First-principles data

Formula & Space group & Case & Theory & Magnetization M [μB/atom] \\
\hline
Co3 Pt2 Re3 & P$\bar{6}$m2, no. 187 & [11$\bar{2}$0], [0001] shear strain component = +2.25% & DFT-LDA & 0.27 \\
Mo1 O4 Te1 & Cmmm, no. 65 & - & DFT (PBEsol) & 0.33 \\